Computed values

[PBEsol] Cu2SO (space group Fmmm, no. 69) (remark: doubtful: the cell and its end members may not have kept one structure): alloy formation enthalpy from the P42/mmc parent compounds CuO and CuS = 93.20 meV per atom